- Li4Cl3Br (space group C2/m), +1.2% biaxial strain in the (010) plane: PBEsol volume per atom 17 Å^3/atom